First-principles data

DyCu₃Mn₄O₁₂ [Im3̄]
functional: r2SCAN+U
states at the Fermi level: 0.14 per eV per atom

Ti₅CuBi₃ [P6₃/mcm]
functional: r2SCAN
states at the Fermi level: 0.55 per eV per atom

Y₂Ir₂Si [C2/c]
functional: r2SCAN
states at the Fermi level: 0.68 per eV per atom

RuCu4Zn5 [Pmmm]
functional: r2SCAN
states at the Fermi level: 0.24 per eV per atom

AlV₂Te₄ [Fd3̄m]
functional: r2SCAN+rVV10
states at the Fermi level: 0.29 per eV per atom

CsScCl₃ [P6₃/mmc]
functional: r2SCAN+rVV10
states at the Fermi level: 0.34 per eV per atom

Zr₂Ag₂Zn₁₅ [R3̄m]
functional: r2SCAN
states at the Fermi level: 0.27 per eV per atom

LaRhPtGa₂ [P4/nmm]
functional: r2SCAN
states at the Fermi level: 0.43 per eV per atom

SrAl₁₂ [I4/mmm]
functional: r2SCAN
states at the Fermi level: 0.41 per eV per atom

Y4SbAsSe2 [P2/m]
functional: r2SCAN+rVV10
states at the Fermi level: 0.36 per eV per atom

BaCaPd₄ [F4̄3m]
functional: r2SCAN
states at the Fermi level: 0.31 per eV per atom

ScNi₆P₄ [P6̄m2]
functional: r2SCAN
states at the Fermi level: 0.38 per eV per atom